First-principles data

compound, symmetry, functional, remark, result, lab value
TlNbOBr4, C2, HSE06 hybrid DFT, -, theoretical minimum direct band gap 2.10 eV, -
Cs₂As₃, "Fmmm, no. 69", HSE06 hybrid DFT, -, theoretical minimum direct band gap 1.00 eV, -
Ga₂Sb₂Te₅, "P3̄m1, no. 164", HSE06 hybrid DFT, -, theoretical minimum direct band gap 0.58 eV, -
Na₃Sb₂Br₉, "C2, no. 5", HSE06 hybrid DFT, -, theoretical minimum direct band gap 1.81 eV, -
ReNbO₆, "R3, no. 146", HSE06 hybrid DFT, -, theoretical minimum direct band gap 3.07 eV, -
NdSBr, P21/c, HSE06 hybrid DFT, 4f levels left out, theoretical minimum direct band gap 3.59 eV, -
KP2N3F2, P321, HSE06 hybrid DFT, -, theoretical minimum direct band gap 6.32 eV, -
InBaLiAs₂, "P2/m, no. 10", HSE06 hybrid DFT, -, theoretical minimum direct band gap 0.75 eV; ρ_calc 5.08 g/cm3, -
PtI₃, "C2/c, no. 15", HSE06 hybrid DFT, -, theoretical minimum direct band gap 1.01 eV, -
CsH, "Pm3̄m, no. 221", HSE06 hybrid DFT, -, theoretical minimum direct band gap 3.65 eV, CsH (Fm-3m): band gap = 4.4 eV (at zero pressure)